rhombohedral FeMoO3(AsO4) in R3 was studied in r²SCAN, where its volume per atom equals 16 Å^3/atom.